Mo₂CuAl₅ (P4/mmm) by PBEsol -> heat of formation -0.27 eV atom⁻¹
Pd7Li (Fm-3m), on the lattice of Pd7Ni by LDA -> calculated band gap 0.00 eV